formula	symmetry	system	method	remark	result
GaPd$_2$Ca$_2$(0 1 0)	C2/c	t$_{film}$ = 11.3 Å	r²SCAN+D3(BJ)	-	density of states within about 0.2 eV of the Fermi level 0.462 states/eV per atom
SnAg$_5$Se$_6$(0 1 0)	C2/m	t$_{film}$ = 11.6 Å	r2SCAN	-	computed band gap 0.00 eV
BiScPb$_2$O$_6$	R$\bar{3}$	-	PBEsol	-	density 9.044 g/cm³; mean distance to the nearest neighbour 2.185 Å; lattice constant a 5.854 Å; lattice constant c 14.19 Å; mean distance from Pb to its 3 nearest neighbours 2.534 Å
ZnNiIrTa	I$\bar{4}$m2	Cu dopant on an Ir site (Cu$_{Ir}$), 1/8 substitution	r²SCAN+rVV10	-	density of states within about 0.4 eV of the Fermi level 0.489 states/eV per atom
InCuAg$_2$Se$_4$(1 0 0)	I$\bar{4}$2m	t$_{film}$ = 14.2 Å	r2SCAN	-	surface energy 0.30 J/m²
Al8Si	I4/mmm	Tl substituting for Al (next to 10 Al and 2 Si), 1 in 64	LDA	-	density of states within about 0.4 eV of the Fermi level 0.401 states/eV per atom
titanium dichloride	C2/m	nanosheet, layer count 1	r²SCAN+D3(BJ)	-	ionization potential 4.82 eV
ZnKP(11$\bar{2}$0)	P6$_3$/mmc	t$_{film}$ = 6.1 Å	HISS	-	electron affinity 2.52 eV
CaGe$_2$P$_2$	R$\bar{3}$m	Sb dopant on a Ge site (Sb$_{Ge}$), 1/14 substitution	PET-OMat-S (machine-learned potential)	doubtful: it includes the strain energy of another functional's geometry	substitution energy 0.57 eV
NiPdF$_2$(11$\bar{2}$0)	R$\bar{3}$m	t$_{film}$ = 8.6 Å	PBEsol	-	surface energy 0.60 J/m²
Hf2Co3Al	P63/mmc	-	PBEsol	-	density of states within about 0.4 eV of the Fermi level 0.905 states/eV per atom; shear modulus (Hill average) 77.73 GPa; Young's modulus (Hill average) 204.8 GPa; elastic constant C11 345.5 GPa; elastic constant C12 90.25 GPa; elastic constant C13 121.6 GPa
Mg$_4$Ba$_4$As$_3$PO$_2$	Amm2	-	SevenNet-l3i5 (machine-learned potential)	-	formation energy -1.40 eV per atom